Calculated properties

r2SCAN+SOC gives NbPdSi in Pnma ((001) in-plane biaxial strain of +2%, no out-of-plane cell relaxation) a density of states within about 0.4 eV of the Fermi level of 0.539 states/eV per atom.
EAM (force field) predicts that PdPt<sub>5</sub> in C2/m has a volume of 15.0 Å³/atom.
DFT-r2SCAN gives SnGe<sub>2</sub>SiS<sub>8</sub> in P-4 (constrained to the SnGe<sub>2</sub>SiSe<sub>8</sub> lattice) a calculated band gap of 2.66 eV.
DFT-HSE06 predicts that Sr<sub>2</sub>ZrO<sub>2</sub>Se<sub>2</sub> in I4/mmm has a volume of 20.5 Å³/atom.
PBE0-1/3 predicts that Au<sub>4</sub>ZrS<sub>4</sub> in I-42m has a calculated smallest direct gap of 1.995 eV.
SevenNet-0 (machine-learned potential) predicts that Fe2Sb3 in R-3c (+0.75% biaxial strain in the (0001) plane) (remark: doubtful: it relaxed to a cell whose proportions differ from the given one's by over 8%) has an energy relative to the unstrained cell of 0.478 meV/atom and a mean in-plane stress, positive in tension of 0.520 GPa.
DFT-PBEsol predicts that Fe2YO in Imma (-0.5% uniaxial strain along [010]) has a net moment of 0.15 μB/atom.
PET-OMat-S (machine-learned potential) predicts that Sr2CoO2ClI in I4mm (remark: without LO-TO splitting) has a top optical phonon of 448 cm-1.